First-principles data

Compound, Space group, Functional, Remark, Mixing enthalpy with respect to P3̄m1 NaK₂I₃ and P3̄m1 CsK₂I₃ [meV/atom]
cesium sodium potassium iodide (CsNaK₄I₆), #12, HSE06 hybrid DFT, doubtful: it includes the strain energy of another functional's geometry, 13.91